First-principles data

We ran r²SCAN on Ca3MoO6 [R-3] and found that its net moment is 0.00 μB/atom.

We ran HSEsol on CdAlSiN₃ [Cc, monoclinic] and found that its net moment is 0.00 μB/atom.

We ran r2SCAN+rVV10 on Cu₂SeS₃ [R-3, rhombohedral] and found that its density is 5.00 g/cm³, its energy above competing phases is 25 meV/atom, its cohesive energy is 3.54 eV/atom and its states at Fermi level is 0.50 per eV per atom.

We ran r2SCAN+rVV10 on NbTe₃Br₆ [P-1, triclinic] and found that its energy of formation is -0.62 eV/atom.

When sodium zinc indium sulfide (NaZn₂InS₄) [R-3m, rhombohedral] is calculated with DD-RSH-CAM with spin-orbit coupling, the theoretical excess of the least direct gap over the band gap by DD-RSH-CAM is 0.04 eV.

We ran r2SCAN+rVV10 on FeBrCl [P2/m] and found that its density is 4.10 g/cm³ and its cohesive energy is 3.49 eV/atom.

We ran r2SCAN+U on lithium manganese fluoride (LiMnF₄) [R3, rhombohedral] and found that its energy of formation is -2.88 eV/atom.

We ran r2SCAN+U on FeAsO₄ [P2₁/c, monoclinic] and found that its density is 5.52 g/cm³ and its energy above competing phases is 23 meV/atom. In the lab, FeAsO4 (monoclinic, P21/c) shows a density of 4.32 g/cm³ (single crystal, specific gravity).